First-principles data

DFT-r2SCAN run on orthorhombic CaAg in Cmcm, #63 finished: longest distance from Ag to its first shell of neighbours = 3.225 Å
DFT-PBE run on monoclinic NaAg4Br5 in C2/m, #12, +2.4% (001) biaxial strain finished: longest distance from Ag to its first shell of neighbours = 3.019 Å, strain normal to the (001) plane = -2.663 %
DFT-PBEsol run on monoclinic Ag3Cu5O4 in Cm, #8, -1.5% (001) biaxial strain finished: longest distance from Ag to its first shell of neighbours = 2.125 Å, strain normal to the (001) plane = 2.502 %
DFT-PBEsol run on orthorhombic Ag5AuIn2 in C222, #21, uniaxial [010] strain of +0.8% finished: longest distance from Ag to its first shell of neighbours = 2.957 Å, mean transverse strain = -0.328 %
DFT-PBEsol run on AgInCuSn in Pm, at 6 GPa finished: longest distance from Ag to its first shell of neighbours = 3.283 Å, change in volume = -6.717 %
DFT-r2SCAN run on orthorhombic La2Ag3Cu3Al4 in Amm2, #38, uniaxial [010] strain of -1.6% finished: longest distance from Ag to its first shell of neighbours = 3.314 Å, mean transverse strain = 0.485 %
DFT-PBEsol run on Ti4AgCu3 in Amm2, -1% biaxial strain in the (001) plane finished: longest distance from Ag to its first shell of neighbours = 2.763 Å, strain normal to the (001) plane = 1.284 %
DFT-PBEsol run on epsilon-Ag3Sn in Pmmn, #59, +1.6% (001) biaxial strain finished: longest distance from Ag to its first shell of neighbours = 3.022 Å
rev-vdW-DF2 run on orthorhombic Ag2HfMoF12 in Cmmm, #65, uniaxial [010] strain of -1% finished: longest distance from Ag to its first shell of neighbours = 2.467 Å, mean transverse strain = 0.129 %
DFT-PBEsol run on LiAg7O4 in C2/m, -1.5% biaxial strain in the (100) plane finished: longest distance from Ag to its first shell of neighbours = 2.046 Å, strain normal to the (100) plane = 2.839 %
DFT-r2SCAN run on Ag2Se in P212121, -0.75% biaxial strain in the (001) plane finished: longest distance from Ag to its first shell of neighbours = 3.603 Å, strain normal to the (001) plane = 1.339 %
DFT-PBEsol run on monoclinic AgBiO2 in C2/m, #12, uniaxial [001] strain of +1.2% finished: longest distance from Ag to its first shell of neighbours = 2.041 Å, mean transverse strain = -0.306 %
DFT-PBE run on AgCuAl2 in Cm, -0.8% uniaxial strain along [001] finished: longest distance from Ag to its first shell of neighbours = 3.032 Å, mean transverse strain = 0.285 %
DFT-PBE run on orthorhombic Ag5CuSn2 in Pmm2, #25, -2% (100) biaxial strain finished: longest distance from Ag to its first shell of neighbours = 3.032 Å, strain normal to the (100) plane = 2.393 %
DFT-PBE run on monoclinic Co2Ag2Al3 in Cm, #8, uniaxial [001] strain of +1% finished: longest distance from Ag to its first shell of neighbours = 3.296 Å, mean transverse strain = -0.313 %
DFT-PBEsol run on orthorhombic Ag3Cu3SnSb in Pmm2, #25, external pressure of 16 GPa finished: longest distance from Ag to its first shell of neighbours = 2.902 Å, change in volume = -10.46 %
DFT-PBE run on monoclinic Ag2PdSn in Pm, #6, uniaxial [100] strain of -0.8% finished: longest distance from Ag to its first shell of neighbours = 3.119 Å, mean transverse strain = 0.292 %
DFT-PBE run on AgCuS2 in P21/c, +2.4% biaxial strain in the (001) plane finished: longest distance from Ag to its first shell of neighbours = 2.567 Å, strain normal to the (001) plane = -2.587 %
DFT-PBEsol run on orthorhombic Ag2NiSn in Pmn21, #31, -2.4% (010) biaxial strain finished: longest distance from Ag to its first shell of neighbours = 3.027 Å, strain normal to the (010) plane = 3.889 %
DFT-r2SCAN run on monoclinic AgCu4 in C2/m, #12, +2% (100) biaxial strain finished: longest distance from Ag to its first shell of neighbours = 2.734 Å
DFT-PBEsol run on orthorhombic Ag3Cu3Sn2 in Amm2, #38 finished: longest distance from Ag to its first shell of neighbours = 3.067 Å
DFT-r2SCAN run on orthorhombic AgCu3Ni2Sn2 in Pmm2, #25, uniaxial [100] strain of +0.75% finished: longest distance from Ag to its first shell of neighbours = 2.855 Å, mean transverse strain = -0.295 %
DFT-PBEsol run on AuAgSn8 in C222, -1.5% biaxial strain in the (001) plane finished: longest distance from Ag to its first shell of neighbours = 2.886 Å, strain normal to the (001) plane = 1.649 %
DFT-PBEsol run on monoclinic LiAgP2S6 in C2, #5, -0.5% (010) biaxial strain finished: longest distance from Ag to its first shell of neighbours = 2.590 Å, strain normal to the (010) plane = 0.522 %